| formula | system | theory | remark | adsorption energy before reaction (negative if bound) [eV] | reaction energy (from the separated reactants to the product) [eV] |
|---|---|---|---|---|---|
| otherwise H-terminated Si(001)-(2×1) with rebonded SB steps | reaction SiF4(g) → SiF3* + F* (dissociative adsorption) at two neighbouring rebonded atoms at a step's foot (bare Si and bare Si), 4.73 nm² cell | RPBE//r²SCAN+rVV10 | not checked against measurements | 0.35 | -1.77 |